Calculated properties

Formula & Symmetry & Method & Result \\
\hline
AuIn4 & Ccce & SevenNet-0 (machine-learned potential) & lowest optical phonon at the zone centre (negative if imaginary) 15.28 cm⁻¹ \\
MgLiH3 & R3c, rhombohedral & PBEsol & volume 9 Å³ per atom \\